Simulation summary

rock-salt TaC in Fm-3m by PET-OMAD-S (machine-learned potential) → longitudinal wave velocity of the polycrystalline aggregate 5.934 km/s, polycrystalline transverse sound velocity 3.267 km/s, θ_D from the mean sound velocity 488.4 K [observed: Debye temperature = 489 K (calorimetric, computed per mole of metal atoms only, low-temperature specific heat)]
Mn2CoAl in F-43m by DFT-PBEsol (remark: doubtful) → net spin moment 0.5 μB per atom [observed: saturation moment per atom = 0.5 μB (inverse Heusler)]